rucklidgeite (PbBi2Te4) (space group R-3m, rhombohedral), 2D form, 1L by rVV10 => cleavage energy 0.44 J/m2